| Formula | Symmetry | Case | Method | Result |
|---|---|---|---|---|
| Mn2Ag2AsS6 | C2/m | NM calculation | PBEsol | a-axis lattice constant 6.100 angstrom; b 9.543 angstrom; cell length c 7.079 angstrom; theoretical density 4.859 g/cc; nearest-neighbor distance averaged over all atoms 2.263 angstrom |
| hexagonal LiO | P63/mmc | +0.75% uniaxial strain along [1-100] | r²SCAN | conduction-band effective mass 0.93 m0 |